ScNiPtGa (No. 164) was studied in DFT (r2SCAN), where its color coordinate L* equals 76, its CIELAB a* equals 4, its CIELAB b* equals 6 and its chroma (C*$_{ab}$) equals 8.
Y$_3$Al$_4$ (No. 63) was studied in DFT (r2SCAN), where its color coordinate L* equals 75, its CIELAB a* equals -1, its CIELAB b* equals 3 and its chroma (C*$_{ab}$) equals 3.
Zr$_4$CuGa$_3$ (No. 25) was studied in DFT (r2SCAN), where its color coordinate L* equals 69, its CIELAB a* equals 5, its CIELAB b* equals 0.00 and its chroma (C*$_{ab}$) equals 5.
Within DFT (r2SCAN), Ca$_2$Pt$_3$Au$_4$ (No. 69) is found to have a color coordinate L* of 81, a CIELAB a* of 0.00, a CIELAB b* of 2 and a chroma (C*$_{ab}$) of 2.
Sc2AgIn (P4/mmm) was studied in DFT (r2SCAN), where its color coordinate L* equals 75, its CIELAB a* equals 1, its CIELAB b* equals 6 and its chroma (C*$_{ab}$) equals 6.
Er$_2$Mn$_3$Si$_5$ (No. 128) was studied in DFT (r2SCAN), where its color coordinate L* equals 75, its CIELAB a* equals 0.00, its CIELAB b* equals 1 and its chroma (C*$_{ab}$) equals 1.
HfCo$_2$Ga$_5$ (No. 139) was studied in DFT (r2SCAN), where its color coordinate L* equals 76, its CIELAB a* equals -1, its CIELAB b* equals 2 and its chroma (C*$_{ab}$) equals 2.
ordered Zr$_{0.8}$Ti$_{0.2}$Rh (No. 123) was studied in DFT (r2SCAN), where its color coordinate L* equals 73, its CIELAB a* equals 4, its CIELAB b* equals 2 and its chroma (C*$_{ab}$) equals 4.
Within DFT (r2SCAN), Rh2CuZn (Cm) is found to have a color coordinate L* of 83, a CIELAB a* of -2, a CIELAB b* of 2 and a chroma (C*$_{ab}$) of 3.
TiAu4Zn5 (P4/mmm) was studied in DFT (r2SCAN), where its color coordinate L* equals 84, its CIELAB a* equals 0.00, its CIELAB b* equals 0.00 and its chroma (C*$_{ab}$) equals 0.00.
Within DFT (r2SCAN), MnFe2Co (I4/mmm) is found to have a color coordinate L* of 81, a CIELAB a* of 1, a CIELAB b* of -3 and a chroma (C*$_{ab}$) of 3.
Within DFT (r2SCAN), ScNi$_4$Au (No. 216) is found to have a color coordinate L* of 83, a CIELAB a* of 1, a CIELAB b* of 10 and a chroma (C*$_{ab}$) of 10.
Within DFT (r2SCAN), Pd$_6$B (No. 15) is found to have a color coordinate L* of 82, a CIELAB a* of 0.00, a CIELAB b* of 4 and a chroma (C*$_{ab}$) of 4.
Sc$_3$AsP$_2$ (No. 62) was studied in DFT (r2SCAN), where its color coordinate L* equals 70, its CIELAB a* equals 0.00, its CIELAB b* equals 1 and its chroma (C*$_{ab}$) equals 2.
Within DFT (r2SCAN), BaBi(CO$_3$)$_2$ (No. 15) is found to have a color coordinate L* of 65, a CIELAB a* of -8, a CIELAB b* of 45 and a chroma (C*$_{ab}$) of 46.
BaMg$_2$Zn$_2$Ge$_2$ (No. 166) was studied in DFT (r2SCAN), where its color coordinate L* equals 77, its CIELAB a* equals 2, its CIELAB b* equals -5 and its chroma (C*$_{ab}$) equals 5.
Cu$_3$Pt$_3$Te$_8$ (No. 166) was studied in r²SCAN+rVV10, where its color coordinate L* equals 76, its CIELAB a* equals -3, its CIELAB b* equals 2 and its chroma (C*$_{ab}$) equals 4.
NiRhO2 (R-3m) was studied in r²SCAN+U, where its color coordinate L* equals 80, its CIELAB a* equals 4, its CIELAB b* equals 21 and its chroma (C*$_{ab}$) equals 21.
Ti$_4$Zn$_2$In$_5$ (No. 10) was studied in DFT (r2SCAN), where its color coordinate L* equals 75, its CIELAB a* equals 1, its CIELAB b* equals 5 and its chroma (C*$_{ab}$) equals 5.
Within DFT (r2SCAN), CoZn (No. 51) is found to have a color coordinate L* of 81, a CIELAB a* of 1, a CIELAB b* of 5 and a chroma (C*$_{ab}$) of 5.
LaNiSb$_2$ (No. 129) was studied in DFT (r2SCAN), where its color coordinate L* equals 74, its CIELAB a* equals -6, its CIELAB b* equals 7 and its chroma (C*$_{ab}$) equals 9.
Within DFT (r2SCAN), Zr5TaRh6 (C2/m) is found to have a color coordinate L* of 77, a CIELAB a* of 1, a CIELAB b* of 3 and a chroma (C*$_{ab}$) of 3.
Y$_4$PNS$_2$ (No. 10) was studied in DFT (r2SCAN), where its color coordinate L* equals 44, its CIELAB a* equals 28, its CIELAB b* equals -9 and its chroma (C*$_{ab}$) equals 29.
K$_2$CaInSb$_2$ (No. 72) was studied in r²SCAN+rVV10, where its color coordinate L* equals 63, its CIELAB a* equals 5, its CIELAB b* equals -4 and its chroma (C*$_{ab}$) equals 6.